Calculated properties

| compound | case | theory | remark | result |
|---|---|---|---|---|
| reaction 6 [AlH(CH3)2]2(g) + 1/2 [ScBr3]2(g) → Al3Sc(s) + 6 Al(CH3)3(g) + 3 Al(CH3)2Br(g) + 6 H2(g) | - | rev-vdW-DF2 | this method missed its lab check, putting depositions too far uphill | electronic energy change of the reaction, ΔE 3.73 eV; ΔrG at 200 °C, pi = 1 bar for every gas -2.45 eV; ΔrG at 300 °C, pi = 1 bar for every gas -3.63 eV; ΔrG at 400 °C, pi = 1 bar for every gas -4.82 eV |
| bare Mo(110) | O atom (bonded to C, and to 3 Mo of the surface) of intact adsorbed 2,2,6,6-tetramethyl-3,5-heptanedione (enol), coverage 0.65 per nm² | PBEsol ΔSCF on r2SCAN+rVV10 geometries | not checked against measurements | core-level O 1s binding-energy shift (relative to O bonded to C in gaseous Hthd, after adding the adsorbate-free surface's work function) -0.58 eV |